Computed values

HSE06 run on NaPSe3 in C2/m, No. 12 finished: calculated E_gap = 2.18 eV
PET-OMat-S (machine-learned potential) run on MnAl2Ge (manganese aluminum germanide) in Cmcm, No. 63 finished: formation energy per atom = -0.16 eV per atom